Simulation summary

polar dissociation of an isolated GeH(SiH₃) molecule to GeH⁺ and SiH₃⁻ by electron impact by B2GP-PLYP-D3(BJ)//ωB97X-D3(BJ) (remark: not checked against measurements) -> thermochemical threshold energy at 0 K 8.91 eV